Simulation summary

Compound	Space group	Case	Theory	Remark	Result	observed
monoclinic In4PO4I	C2/m, monoclinic	-	MACE-MPA-0 (machine-learned potential)	-	softest optical mode frequency at q = 0 (negative if unstable) -97.66 cm-1	-
monoclinic vanadium tantalum titanium carbide (V2TaTiC4)	C2/m, monoclinic	-	revPBE	-	density of states N(E) averaged over approximately EF ± 0.2 eV 0.435 states/eV per atom	-
rhombohedral B5AlN6	R3, rhombohedral	-1% strain applied along the [0001] axis	GFN1-xTB (tight binding)	-	volume per atom 7 A^3/atom	-
rhombohedral HfSiC2	R3m, rhombohedral	-	DFT-PBEsol	-	unit-cell parameter a 3.281 Å; lattice constant c 16.68 Å; D_calc 7.384 g/cc; average nearest-neighbor distance 1.964 Å; minimum first-shell coordination distance d_min of Hf 2.093 Å; largest Hf–ligand distance in the first coordination shell 2.206 Å	-
tetragonal BFN	P4/mmm, tetragonal	under 7.5 GPa pressure	HSEsol	-	max. atomic spin moment ms 3.998 μ_B	-
InGa2AlO6	R3	-	DFT-PBEsol	-	unit-cell parameter a 5.078 Å; lattice constant c 13.64 Å; D_calc 6.169 g/cc; average nearest-neighbor distance 1.937 Å; minimum first-shell coordination distance d_min of O 1.915 Å; largest O–ligand distance in the first coordination shell 2.263 Å	-
orthorhombic tungsten molybdenum sulfide (WMo3S8)	Pmm2, orthorhombic	-	PBE+D3(BJ)	-	formation enthalpy -1.0 eV atom⁻¹	-
cubic MnZn intermetallic	Pm-3m, cubic	-	DFT-PBEsol	doubtful	average band velocity magnitude at EF 2.844 10⁵ m/s; Voigt–Reuss–Hill shear modulus 52.69 GPa; E_Hill 140.8 GPa; C11 158.8 GPa; νH 0.336	-
cassiterite (stannic oxide)	-	-	rigid-ion Morse (force field)	without LO-TO splitting	top zone-centre optical mode 857 cm-1	highest zone-centre phonon = 776 cm⁻¹ (rutile, single crystal, B2g, Raman)
tetragonal hafnium niobium carbide (HfNbC2)	P4/mmm, tetragonal	-	DFT-PBEsol	-	density of states N(E) averaged over approximately EF ± 0.2 eV 0.297 states/eV per atom; average band velocity magnitude at EF 7.114 10⁵ m/s	-
tetragonal SiGe	I-4m2, tetragonal	+1% strain applied along the [110] axis	GFN1-xTB (tight binding)	-	E(ε) − E(0) 0.581 meV atom⁻¹; axial stress under uniaxial loading (tensile positive) 0.822 GPa	-
trigonal Sn2Re2S7Se	P3m1, trigonal	-	DFT-PBE	doubtful: it includes the strain energy of another functional's geometry	formation enthalpy 0.0 eV atom⁻¹	-